| Crystal | Method | Remark | Result |
|---|---|---|---|
| melt-quenched amorphous Mo44W56 | r2SCAN | a learned potential made the glass | density 14.78 g/cc; mean coordination number 13.0; mean bond distance 2.892 Å; ΔEf 0.383 eV/atom |
| amorphous Al74Na26 oxide | r²SCAN+rVV10 | a learned potential made the glass | density 2.755 g/cc; Young's modulus E 102 GPa; mean cation coordination number 4.49; mean bond distance 1.970 Å; ΔEf -3.01 eV/atom |
| glassy Zn0.65Sn0.24Al0.11O1.295 | r²SCAN+rVV10 | a learned potential made the glass | density 5.596 g/cc; Young's modulus E 107 GPa; mean cation coordination number 4.62; mean bond distance 1.992 Å; ΔEf -1.80 eV/atom |
| melt-quenched amorphous B16Co65Hf19 | r2SCAN | a learned potential made the glass | density 10.40 g/cc; mean coordination number 11.8; mean bond distance 2.535 Å; ΔEf -0.125 eV/atom |
| glassy Al0.63Mg0.37O1.315 | r²SCAN+rVV10 | a learned potential made the glass | density 3.002 g/cc; Young's modulus E 134 GPa; mean cation coordination number 4.52; mean bond distance 1.884 Å; ΔEf -3.12 eV/atom |
| glassy Al0.68Si0.2Hf0.12O1.66 | r²SCAN+rVV10 | a learned potential made the glass | density 3.904 g/cc; Young's modulus E 142 GPa; mean cation coordination number 4.73; mean bond distance 1.833 Å; ΔEf -3.22 eV/atom |
| glassy As11Ge32Sb19Te38 | r²SCAN+rVV10 | a learned potential made the glass | density 5.531 g/cc; Young's modulus E 28.7 GPa; mean coordination number 3.01; mean bond distance 2.683 Å; ΔEf 0.0701 eV/atom |
| glassy Ge9Sb21Se70 | r²SCAN+rVV10 | a learned potential made the glass | density 4.755 g/cc; Young's modulus E 17.4 GPa; mean coordination number 2.45; mean bond distance 2.517 Å; ΔEf -0.133 eV/atom |
| amorphous Ga28.6Ge9.5O61.9 | r²SCAN+rVV10 | a learned potential made the glass | density 4.984 g/cc; Young's modulus E 106 GPa; mean cation coordination number 4.63; mean bond distance 1.877 Å; ΔEf -1.92 eV/atom |
| glassy Ge5Se60Si35 | r²SCAN+rVV10 | a learned potential made the glass | density 3.319 g/cc; Young's modulus E 16.9 GPa; mean coordination number 2.77; mean bond distance 2.318 Å; ΔEf -0.326 eV/atom |
| amorphous B53Si47 oxynitride with 50% N | r²SCAN+rVV10 | a learned potential made the glass | density 2.352 g/cc; Young's modulus E 113 GPa; mean cation coordination number 3.42; mean bond distance 1.567 Å; ΔEf -1.77 eV/atom |
| glassy Sb10Se11Te79 | r²SCAN+rVV10 | a learned potential made the glass | density 5.712 g/cc; Young's modulus E 19.6 GPa; mean coordination number 2.36; mean bond distance 2.825 Å; ΔEf 0.0735 eV/atom |
| glassy LaAlHfOxNy (La:Al:Hf = 51:28:21, O:N = 53:47) | r²SCAN+rVV10 | a learned potential made the glass | density 6.337 g/cc; Young's modulus E 97.4 GPa; mean cation coordination number 5.40; mean bond distance 2.300 Å; ΔEf -2.56 eV/atom |
| glassy AlHfZrOxNy (Al:Hf:Zr = 37:35:28, O:N = 88:12) | r²SCAN+rVV10 | a learned potential made the glass | density 6.420 g/cc; Young's modulus E 157 GPa; mean cation coordination number 5.68; mean bond distance 2.041 Å; ΔEf -3.26 eV/atom |
| glassy Si0.71Ca0.29O1.71 | r²SCAN+rVV10 | a learned potential made the glass | density 2.577 g/cc; Young's modulus E 64.0 GPa; mean cation coordination number 4.60; mean bond distance 1.927 Å; ΔEf -3.08 eV/atom |
| glassy SiCaZrOxNy (Si:Ca:Zr = 58:28:14, O:N = 74:26) | r²SCAN+rVV10 | a learned potential made the glass | density 3.198 g/cc; Young's modulus E 92.2 GPa; mean cation coordination number 4.86; mean bond distance 2.019 Å; ΔEf -2.66 eV/atom |
| glassy Ge22Se26Te52 | r²SCAN+rVV10 | a learned potential made the glass | density 5.014 g/cc; Young's modulus E 17.9 GPa; mean coordination number 2.51; mean bond distance 2.581 Å; ΔEf -0.0242 eV/atom |
| glassy Zn0.49Si0.29Sn0.22O1.51 | r²SCAN+rVV10 | a learned potential made the glass | density 4.721 g/cc; Young's modulus E 89.9 GPa; mean cation coordination number 4.51; mean bond distance 1.913 Å; ΔEf -2.09 eV/atom |
| glassy Hf0.76Al0.12Zr0.12O1.94 | r²SCAN+rVV10 | a learned potential made the glass | density 8.538 g/cc; Young's modulus E 152 GPa; mean cation coordination number 6.30; mean bond distance 2.084 Å; ΔEf -3.67 eV/atom |
| glassy Ge19S17Sb36Te28 | r²SCAN+rVV10 | a learned potential made the glass | density 5.285 g/cc; Young's modulus E 26.1 GPa; mean coordination number 2.80; mean bond distance 2.693 Å; ΔEf -0.0164 eV/atom |
| amorphous Hf90Si10 oxide | r²SCAN+rVV10 | a learned potential made the glass | density 8.672 g/cc; Young's modulus E 148 GPa; mean cation coordination number 6.06; mean bond distance 2.070 Å; ΔEf -3.65 eV/atom |
| glassy B0.54Zr0.22K0.15Al0.09O1.46 | r²SCAN+rVV10 | a learned potential made the glass | density 2.931 g/cc; Young's modulus E 48.9 GPa; mean cation coordination number 4.52; mean bond distance 2.001 Å; ΔEf -2.87 eV/atom |
| glassy SiBaOxNy (Si:Ba = 92:8, O:N = 66:34) | r²SCAN+rVV10 | a learned potential made the glass | density 2.836 g/cc; Young's modulus E 102 GPa; mean cation coordination number 4.24; mean bond distance 1.846 Å; ΔEf -2.27 eV/atom |
| glassy SiYOxNy (Si:Y = 93:7, O:N = 73:27) | a learned potential | - | density 2.692 g/cc; number density 74.94 atoms/nm³; mean cation coordination number 4.135 |